Computed values

Within PBEsol ΔSCF on r2SCAN+rVV10 geometries, a C atom (in C12H33N4Ti; bonded to 3 H and C; one of 4 alike) of reacted Ti(NEtMe)4 (turned into C12H33N4Ti (with H from the slab, on O)) on α-cristobalite SiO₂(101) slab with single (Q3) silanols at a coverage of 4.9 nm⁻² (coverage 0.61 per nm²) (remark: not checked against measurements; other products may be lower) is found to have a core-level C 1s binding-energy shift (relative to C bonded to 3 H and C in gaseous Ti(NEtMe)4) of 0.10 eV. A C atom (bonded to 2 H, C and S) of intact adsorbed EtSH on hydroxylated monoclinic HfO2(001), with 7.6 bridging OH per nm² (coverage 0.95 per nm²) was studied in HSE06 ΔSCF on r2SCAN+rVV10 geometries (remark: not checked against measurements), where its CLS of C 1s relative to C bonded to 2 H, C and S in ethanethiol vapour equals -0.59 eV. A C atom (bonded to 4 Si at 1.78 to 1.87 Å; 2.7 Å from the defect's centre; 1.6 Å into the 4H-SiC from the interface at the Si face (0001) of 4H-SiC) at interstitial H (charge +1; 1.1 Å into the amorphous SiO2 from the interface at the Si face (0001) of 4H-SiC) in a stack of SiO₂/4H-SiC structure (polar faces) after nitridation was studied in HSE06 ΔSCF (remark: atoms' shifts narrowly missed their lab check; one small model of the interface), where its C 1s core-level shift (CLS) referenced to the same atom in the defect-free cell equals 1.62 eV. Within RPBE ΔSCF on r2SCAN+rVV10 geometries, a C atom (in a molecule with no bond to the surface; bonded to 3 H and Si; one of 3 alike) of intact adsorbed SiMe3(NEt2) on Ru(0001)-(1×1)-H with H in all fcc hollows (coverage 0.99 per nm²) (remark: not checked against measurements; at best metastable, as a reacted form is lower; the hole is probably overscreened in this small cell; a charge-transfer final state, so the main line may lie higher) is found to have a core-level C 1s binding-energy shift (relative to C bonded to 3 H and Si in gaseous SiMe3(NEt2), after adding the adsorbate-free surface's work function) of -0.24 eV.